| Compound | Space group | Functional | Remark | Result |
|---|---|---|---|---|
| Ba₂Zn₃Ga | #25 | HSE06 hybrid DFT | without LO-TO splitting | top zone-centre optical mode 165 cm^-1 |
| ordered Hf₀.₅Zr₀.₅O₂ | #12 | r2SCAN meta-GGA | - | density ρ 6.512 g/cc; mean nearest-neighbor separation 2.063 Å; cell parameter a 11.35 Å; lattice parameter b 4.003 Å; lattice parameter c 8.007 Å; ∠(a, c) of the conventional cell 110.6 deg |
| Cd₅HgSSe₅ | #146 | DFT (PBEsol) | - | C13 38.30 GPa; C33 84.03 GPa; C44 12.99 GPa; isotropic Poisson ratio (VRH) 0.370; polycrystalline longitudinal elastic wave velocity v_l 3.499 km/s; transverse acoustic velocity v_T in polycrystalline form 1.591 km/s |
| B3 calcium telluride | - | r2SCAN meta-GGA | without LO-TO splitting | top zone-centre optical mode 178 cm^-1 |